{"compound": "InGaAsSb", "space_group": "P4mm", "system": "(110) surface, thickness t = 8.1 Å", "method": "DFT (r2SCAN)", "surface energy [J/m²]": 0.26}
{"compound": "Pt2AgZn2", "space_group": "P4/mbm", "system": "(100) surface, 11.0 Å film", "method": "SCAN+rVV10", "remark": "doubtful: it includes the strain energy of another functional's geometry", "surface energy [J/m²]": 1.92}
{"compound": "BeTlBr3", "space_group": "C2/m", "system": "(001) surface, thickness t = 10.8 Å", "method": "DFT (LDA)", "remark": "doubtful: it includes the strain energy of another functional's geometry", "surface energy [J/m²]": 0.10}
{"compound": "Rb2PdSSe", "space_group": "Imm2", "system": "(100) surface, 7.4 Å film", "method": "PET-OMAD-S (machine-learned potential)", "surface energy [J/m²]": 0.71}
{"compound": "manganese tetraboride", "space_group": "Pnnm", "system": "(010) surface, thickness t = 10.7 Å", "method": "mBEEF", "remark": "doubtful: it includes the strain energy of another functional's geometry", "surface energy [J/m²]": 4.16}
{"compound": "BSi2As", "space_group": "I-42d", "system": "(110) surface, thickness t = 7.2 Å", "method": "DFT (PBEsol)", "surface energy [J/m²]": 1.63}
{"compound": "Sc2InS", "space_group": "R-3m", "system": "(11-20) surface, thickness t = 5.3 Å", "method": "hybrid DFT (HSE06)", "remark": "doubtful: it includes the strain energy of another functional's geometry", "surface energy [J/m²]": 1.19}
{"compound": "MgYNi2Si2", "space_group": "P-3m1", "system": "(10-10) surface, 10.5 Å film", "method": "DFT (PBEsol)", "surface energy [J/m²]": 2.16}
{"compound": "RhNi3", "space_group": "Pm-3m", "system": "(111) surface, thickness t = 4.1 Å", "method": "rVV10", "surface energy [J/m²]": 2.02}
{"compound": "plutonium oxyfluoride", "space_group": "P4/nmm", "system": "(100) surface, thickness t = 5.9 Å", "method": "HISS", "remark": "doubtful: it includes the strain energy of another functional's geometry", "surface energy [J/m²]": 0.80}
{"compound": "Be2HgZnS4", "space_group": "Cm", "system": "(010) surface, thickness t = 7.3 Å", "method": "DFT (r2SCAN)", "surface energy [J/m²]": 0.30}
{"compound": "PbSnSe2", "space_group": "R-3m", "system": "(11-20) surface, thickness t = 10.6 Å", "method": "HISS", "remark": "doubtful: it includes the strain energy of another functional's geometry", "surface energy [J/m²]": 0.41}